DFT results

Crystal	Space group	Method	Shear modulus [GPa]	Young's modulus [GPa]	lab value
MgSc8In22TcS48	No. 1	r2SCAN meta-GGA	30	80	-
Cs2Rb2PdTe2Cl2	No. 63	r2SCAN+rVV10	11	28	-
Ti2Ga5Ge	No. 115	r2SCAN meta-GGA	85	203	-
Ti2Ga3N	P-3m1	r2SCAN+rVV10	86	212	-
Li2CuGeS4	No. 121	r2SCAN meta-GGA	13	36	-
AgZn2GaTe4	No. 121	r2SCAN meta-GGA	21	56	-
Hg6SnAs2S2F6	No. 156	r2SCAN meta-GGA	3	10	-
ScMg4NbRh4	No. 65	r2SCAN meta-GGA	59	147	-
RbTaNb2O8	No. 13	r2SCAN meta-GGA	33	87	-
Ir10Cu2Au16Be12Cd2Al3	No. 8	r2SCAN meta-GGA	60	161	-
Ga2(CN2)3	No. 167	r2SCAN meta-GGA	47	121	-
Cs4Zn5W6O25	No. 146	r2SCAN meta-GGA	8	20	-
Pr7Ni3	No. 186	r2SCAN meta-GGA	10	28	-
CrV3O9	No. 15	r2SCAN meta-GGA	31	76	-
MoSn15Ge8Si7As	P1	r2SCAN meta-GGA	31	79	-
Y3InSe6	No. 58	r2SCAN meta-GGA	34	88	-
Y3NbO7	No. 74	r2SCAN meta-GGA	89	224	Y3NbO7 (Fm-3m): Young's modulus 236 GPa
rhodium	No. 63	r2SCAN meta-GGA	122	318	Rh (Fm-3m): shear modulus 153 GPa; Rh (fcc, Fm-3m): Young's modulus 378 GPa (293 K, dynamic)
AlTi6O3	No. 107	r2SCAN meta-GGA	80	206	-
ZrTiIn2Si3Te	No. 63	r2SCAN+rVV10	43	105	-
HfAu9	No. 12	r2SCAN meta-GGA	29	82	-
YPd3Be2	No. 191	r2SCAN meta-GGA	73	187	-
Li2TaNbO4	No. 51	r2SCAN+rVV10	119	292	-
Nb5Tl2Te2	No. 139	GGA-PBEsol	21	56	-